DFT results

Formula & Symmetry & Case & Method & Remark & Result \\
\hline
rhombohedral Bi3Sc8AsTe4 & #166 & neutral bismuth-on-tellurium antisite (site 2 of 2), 32-atom simulation cell & PBEsol & - & DOS near EF (about ±0.4 eV) 0.489 states/eV per atom \\
cubic CrV6Ge & #200 & neutral hydrogen interstitial defect, 32-atom simulation cell & PBEsol & - & DOS near EF (about ±0.4 eV) 0.882 states/eV per atom \\
Ni2AuGa & P4/mmm & Ge substituting for Ga, 1 in 8 & PBEsol & doubtful: the average over energy may be far from the value at the Fermi level itself, and can even change the other way & DOS near EF (about ±0.4 eV) 0.452 states/eV per atom \\
orthorhombic BiZrHf & #62 & magnesium dopant on a bismuth site, 1/8 substitution & optB88-vdW & - & DOS near EF (about ±0.4 eV) 0.905 states/eV per atom \\
Ta2Se & P4/nmm & Ge substituting for Ta (13-fold site), 12.5% Ge & HISS & - & DOS near EF (about ±0.4 eV) 0.401 states/eV per atom \\
orthorhombic In2NiY & #63 & - & HSE06 & - & DOS near EF (about ±0.4 eV) 0.355 states/eV per atom; polycrystalline shear modulus in the Voigt-Reuss-Hill approximation 44.60 GPa; polycrystalline Young's modulus (Hill) 114.2 GPa; Hill-averaged Poisson ratio 0.281; longitudinal sound velocity vl (polycrystalline) 4.388 km/s; vt (polycrystal) 2.423 km/s \\
triclinic Nb8Ti2Ge3Si3 & #1 & neutral hydrogen interstitial defect, 32-atom simulation cell & PBEsol & - & DOS near EF (about ±0.4 eV) 0.627 states/eV per atom \\
TiCr2 & Fd-3m & V substituting for Ti, 1 in 8 & PBEsol & - & DOS near EF (about ±0.4 eV) 0.652 states/eV per atom \\
triclinic Sn4Mg2Sr & #2 & gallium dopant on a tin site (site 4 of 4), 1/16 substitution & PBEsol & - & DOS near EF (about ±0.4 eV) 0.402 states/eV per atom \\
monoclinic Ti5ZrC6 & #12 & phosphorus dopant on a carbon site (site 1 of 2), 1/18 substitution & HSE06 & - & DOS near EF (about ±0.4 eV) 0.114 states/eV per atom \\
cubic CuTi3 & #223 & neutral vacancy on the titanium sublattice, 32-atom simulation cell & HSE06 & - & DOS near EF (about ±0.4 eV) 0.784 states/eV per atom \\
trigonal Al2Ga2YLa & #164 & neutral native lanthanum interstitial, 24-atom simulation cell & OFR2 & - & DOS near EF (about ±0.4 eV) 0.416 states/eV per atom \\
hexagonal Cu4Hf3Si2 & #189 & nickel dopant on a copper site (12-fold site), 1/12 substitution & vdW-DF2 & - & DOS near EF (about ±0.4 eV) 0.365 states/eV per atom \\
trigonal Al3Pt2 & #164 & indium dopant on a platinum site, dopant: In, 3.57% & HSE06 & - & DOS near EF (about ±0.4 eV) 0.128 states/eV per atom \\
TiCu4ZnAl2 & P4/mmm & Li substituting for Zn, 1 in 4 & HSE06 & - & DOS near EF (about ±0.4 eV) 0.285 states/eV per atom \\
tetragonal AgPt2Zr & #139 & gallium dopant on a platinum site, 1/16 substitution & HSE06 & - & DOS near EF (about ±0.4 eV) 0.285 states/eV per atom \\
monoclinic Ga2AgSc2 & #12 & zirconium dopant on a scandium site (next to 4 Ag and 6 Ga), 1/12 substitution & MVS & - & DOS near EF (about ±0.4 eV) 0.557 states/eV per atom \\
rhombohedral Ni3CoGeSi3 & #146 & - & r2SCAN+rVV10 & - & DOS near EF (about ±0.4 eV) 0.324 states/eV per atom \\
orthorhombic Cu2MnV6Ti6 & #69 & - & HSE06 & - & DOS near EF (about ±0.4 eV) 0.861 states/eV per atom \\
rhombohedral SnInNi3S2 & #166 & neutral vacancy on the indium sublattice, 28-atom simulation cell & LDA & - & DOS near EF (about ±0.4 eV) 0.497 states/eV per atom \\
monoclinic Nb2Ta2Ti3N7 & #8 & - & mBEEF & - & DOS near EF (about ±0.4 eV) 0.490 states/eV per atom \\
tetragonal CoRh4V4 & #139 & palladium dopant on a rhodium site, 1/12 substitution & SG4 & - & DOS near EF (about ±0.4 eV) 1.112 states/eV per atom \\
La5GaSe4 & I4/m & Br substituting for Se, 1 in 12 & HSE06 & - & DOS near EF (about ±0.4 eV) 0.374 states/eV per atom \\
Y3Pd2Zn & P4/mmm & Co substituting for Pd, 1 in 8 & HISS & - & DOS near EF (about ±0.4 eV) 0.528 states/eV per atom \\
tetragonal CoCu2GeS4 & #121 & cadmium dopant on a copper site, 1/8 substitution & PBEsol & not the ground state; doubtful: the moment doesn't fit the electron count, so bands are partly filled on this k-mesh & DOS near EF (about ±0.4 eV) 0.469 states/eV per atom; spin polarization near EF -48.97 %; total spin magnetic moment of the cell 10.09 μ_B; highest spin magnetic moment among all atomic sites 1.782 μ_B \\
Ni8CuSn2Sb & Cm & neutral Sb-on-Cu antisite, 48-atom cell & HSE06 & - & DOS near EF (about ±0.4 eV) 0.397 states/eV per atom \\
tetragonal ZnPdTi2 & #139 & - & r2SCAN & - & DOS near EF (about ±0.4 eV) 1.085 states/eV per atom \\
tetragonal AgBaO2 & #123 & neutral vacancy on the barium sublattice, 32-atom simulation cell & PBEsol & - & DOS near EF (about ±0.4 eV) 0.536 states/eV per atom \\
CoO2 & - & two-dimensional structure & r2SCAN+rVV10 & - & DOS near EF (about ±0.4 eV) 0.614 states/eV per atom; spin polarization near EF -93.28 %; highest spin magnetic moment among all atomic sites 0.713 μ_B \\
rhombohedral GaMo2C & #160 & manganese dopant on a molybdenum site (site 1 of 2), dopant: Mn, 7.14% & r2SCAN & - & DOS near EF (about ±0.4 eV) 0.474 states/eV per atom; spin polarization near EF -3.69 %; total spin magnetic moment of the cell 3.249 μ_B; highest spin magnetic moment among all atomic sites 3.002 μ_B \\
Sr3PdSn3Bi2 & P31m & neutral Sn-on-Bi antisite, 27-atom cell & HSE06 & - & DOS near EF (about ±0.4 eV) 0.386 states/eV per atom \\
Hf2CSb & R-3m & B substituting for C, 1 in 7 & BEEF-vdW & - & DOS near EF (about ±0.4 eV) 0.555 states/eV per atom \\